DFT results

The 12 non-hydroxyl O atoms (those within 4 Å of the defect) at interstitial H (charge +1; as a hydroxyl; nearest metals Ga at 2.3 Å, In at 2.5 Å, Ga at 2.5 Å, Zn at 2.6 Å and Ga at 2.7 Å) in amorphous InGaZnO4 (cooled at 270 K/ps) was studied in r²SCAN (remark: not checked against measurements; a learned potential made the glass; without the cell's charged background, about 0.2 eV higher per unit of positive charge), where its mean initial-state O 1s binding-energy shift (relative to the same atoms without the defect) equals 0.18 eV.